DFT results

a free-standing (010) film of 4 cation layers cut from monoclinic (P21/c) HfO2, bare; r2SCAN+rVV10 (remark: not checked against measurements; it may have no barrier to the lower form; only metastable); effective co-ordination number of cation layer 1, counting inwards from each face and averaging the two 4.7; effective co-ordination number of cation layer 2, counting inwards from each face and averaging the two 6.4
a free-standing (110) film of 8 cation layers cut from polar orthorhombic (Pca21) Hf0.5Zr0.5O2, polar axis c, Hf and Zr in alternate planes, with 3 NH3 taken up on each face per 37 Å² cell; r2SCAN+rVV10 (remark: not checked against measurements); effective co-ordination number of cation layer 1, counting inwards from each face and averaging the two 6.4; effective co-ordination number of cation layer 2, counting inwards from each face and averaging the two 6.6; effective co-ordination number of cation layer 3, counting inwards from each face and averaging the two 6.8; effective co-ordination number of cation layer 4, counting inwards from each face and averaging the two 6.8
substrate-free ZrO2 film 6 cation layers thick, cut parallel to the (010) plane of the monoclinic P21/c crystal, with 2 H2O taken up on each face per 27 Å² cell; r2SCAN+rVV10 (remark: not checked against measurements; sensitive to the arrangement of H); ECoN in cation layer 1 (numbered from the side with the higher vacuum level) 6.9; ECoN in cation layer 2 (numbered from the side with the higher vacuum level) 6.7; ECoN in cation layer 3 (numbered from the side with the higher vacuum level) 6.7; ECoN in cation layer 4 (numbered from the side with the higher vacuum level) 6.7; ECoN in cation layer 5 (numbered from the side with the higher vacuum level) 6.7; ECoN in cation layer 6 (numbered from the side with the higher vacuum level) 6.8